Calculated properties

When TaMo3N4 [C2/m] is calculated with DFT-PBE, the electronic DOS in a window of about ±0.4 eV centered on the Fermi energy is 0.435 states/eV per atom.
We ran r²SCAN+D3(BJ) on the (010) face of monoclinic ordered In0.5Ga0.5As [Cm] (8.3-Å-thick slab) and found that its ionization potential (IP) is 5.17 eV.
We ran DFT-PBE on the (10-11) face of hexagonal CO3Rb2 [P6_3/mcm] (4.1-Å-thick slab) and found that its surface energy per unit area is 0.08 J m-2.
When the (001) face of orthorhombic SnTi3 (9.4-Å-thick slab) is calculated with DFT-PBEsol, the workfunction is 4.35 eV.